Simulation summary

The (10-10) surface of Pb3CdS2Se2 (R-3m) (3.6 Å film) was studied in PET-OMat-S (machine-learned potential), where its specific surface energy equals 0.3 J m⁻².
The Mo_Ti defect in tetragonal TiV5Pd2 (P-4m2) (1 out of 4) was studied in SevenNet-0 (machine-learned potential), where its substitutional energy equals 0.3 eV.
rhombohedral FrK2Au3Bi2 (R-3m) was studied in DFT-PBEsol, where its formation energy equals -0.3 eV per atom.
The neutral Pd_Au defect (7-fold site) in rhombohedral Ba6PdAu2Ag (R3) (30-atom host supercell, chemical potentials taken from the elemental phases) was studied in DFT-r2SCAN, where its formation energy E_f equals 0.4 eV.
Within r2SCAN+rVV10, a neutral O vacancy in SrB2PbO6 (R-3) (40-atom cell, from the pure elements) is found to have a formation energy E_f of 3.3 eV.
Within DFT-HSE06, tetragonal MgZrAg(1 1 0) surface (P4/nmm) (11.6 Å slab) (remark: doubtful: it includes the strain energy of another functional's geometry) is found to have a specific surface energy of 1.4 J m⁻².
Within DFT-r2SCAN, cubic Rh2CuAl (Fm-3m) is found to have a mean atomic volume of 13 Å3/atom.
Within DFT-HSE06, the Cl_Te defect (site 2 of 2) in hexagonal ScTe (scandium monotelluride) (P63/mmc) (1 out of 16) is found to have a density of states within about 0.4 eV of the Fermi energy of 0.490 states/eV per atom.
Within DFT-HSE06, the I_Te defect (next to 2 Bi, 3 In and 1 Sb) in monoclinic In2BiSbTe4 (P2/m) (1 out of 16) (remark: doubtful: it includes the strain energy of another functional's geometry) is found to have a substitutional energy of 0.4 eV.
A substitutional vanadium impurity (16-fold site) in hexagonal Nb (niobium) (P63/mmc) (1 out of 36) was studied in r2SCAN+rVV10+SOC, where its density of states within about 0.4 eV of the Fermi energy equals 0.819 states/eV per atom.
rhombohedral CdZn4SeTe4(11-20) surface (R3m) (4.3 Å slab) was studied in DFT-HSE06, where its calculated E_gap equals 3.1 eV.
Within DFT-r2SCAN, the Li_Pd defect in tetragonal Ti2Pd2Ni2InAl (P-4m2) (1 out of 8) is found to have a substitutional energy of 1.0 eV.
The As_Sn defect (site 2 of 2) in tetragonal ScRu4Sn3 (I4/mmm) (1 out of 12) was studied in DFT (LDA), where its density of states within about 0.4 eV of the Fermi energy equals 0.299 states/eV per atom.
monoclinic LaScI2Br2 (Pm) was studied in r2SCAN+D3(BJ)-ATM, where its density of states within about 0.4 eV of the Fermi energy equals 0.654 states/eV per atom and its E_mix (ref. ScIBr and LaIBr, both P21/m) equals 17.72 meV/atom.
The As_P defect in rhombohedral Hf2PSe (R3m) (dopant: As, 25%) was studied in DFT-r2SCAN, where its density of states within about 0.4 eV of the Fermi energy equals 0.560 states/eV per atom.
hexagonal KCuSe(11-20) surface (P63/mmc) (8.2 Å slab) was studied in DFT-r2SCAN, where its electron affinity (EA) equals 2.2 eV.
Within DFT-HSE06, the Au_Al defect in monoclinic aluminum niobate (C2/m) (1 out of 6) is found to have an a of 12.47 Å, a b lattice parameter of 3.763 Å, a cell parameter along the c axis of 6.516 Å, an average of the 6 shortest interatomic distances from the doping site of 2.133 Å and a lattice volume change on a per-atom basis of 3.557 %.
Within DFT-PBEsol, tetragonal MoRh6Sn (P4/mmm) is found to have a mean atomic volume of 14 Å3/atom.
Within PET-OMat-S (machine-learned potential), cubic MnFeAs (F-43m) is found to have a bulk elastic modulus of 175 GPa.
Fe3PtPd2 (Pmmm) was studied in DFT-r2SCAN, where its magnetic moment equals 1.7 μB per atom.
Within DFT-r2SCAN, the neutral V_Se defect (site 2 of 2) in monoclinic Pb5S2Se2Te (Cm) (30-atom host supercell, chemical potentials taken from the elemental phases) is found to have a formation energy E_f of 2.5 eV.
Within DFT-r2SCAN, the Ca_Sc defect in hexagonal delafossite ScCuO2 (1 out of 8) is found to have a net spin magnetic moment per cell of 1 μB and a maximum spin magnetic moment on a single atom of 0.126 μB.
Within r2SCAN+SOC, the neutral Ni_Ir defect (next to 9 Ir and 3 Ni) in hexagonal Ir3Ni (P-6m2) (36-site supercell) is found to have a density of states within about 0.4 eV of the Fermi energy of 1.321 states/eV per atom.
Y6MnSn2 (P-62m) was studied in DFT-r2SCAN, where its mean atomic volume equals 29 Å3/atom.